Simulation summary

WCl₄ (space group C2/m, monoclinic) / HSE06 / computed gap between filled and empty levels: 1.097 eV
KRh₂P₂ (space group I4/mmm, tetragonal), (100) surface, film thickness 7.8 Å / PBEsol / surface energy: 1.19 J/m2
AlGeTe₃ (space group P3̄1m, trigonal) / r2SCAN / hole mass (harmonic mean over directions): 0.319 m_e
MnPd2Ga, (100) film, about 8 Å thick ({110} on the underlying tetragonal axes) / HSE06 (remark: doubtful) / density of states within about 0.2 eV of the Fermi level: 0.317 states/eV per atom / spin polarisation near the Fermi level: -6.36 %
PbAt₂ (space group R3̄m, rhombohedral), nanosheet, 3-layer slab / LDA / computed smallest direct gap: 1.691 eV
LuNbO₄ (space group C2/m, monoclinic), (001) surface, film thickness 6.7 Å / MACE-MPA-0 (machine-learned potential) / surface energy: 1.03 J/m2
Pd₄Au₅ (space group I4/mmm, tetragonal), (100) surface, film thickness 12.8 Å / PBEsol / surface energy: 1.73 J/m2
CaAgAl₆ (space group P4/mmm, tetragonal), neutral V(Al) center (5-fold site), 32-atom supercell, referenced to the pure elements / HSE06 (remark: doubtful: it includes the strain energy of another functional's geometry) / formation energy: 1.01 eV